Simulation summary

FeIn$_{2}$O$_{6}$Sc (No. 146) was studied in r2SCAN+U, where its mean spins with what they induce (Fe) equals 5 μB.
Within r2SCAN+U, CoLi$_{4}$O$_{6}$Si (No. 5) is found to have a mean spins with what they induce (Co) of 1 μB.
Within r2SCAN+rVV10, CsGdS$_{4}$ (No. 125) is found to have a mean spins with what they induce (Gd) of 7 μB.
Within r²SCAN, Co$_{3}$Hf$_{2}$Zn (No. 166) is found to have a mean spins with what they induce (Co) of 1.1 μB.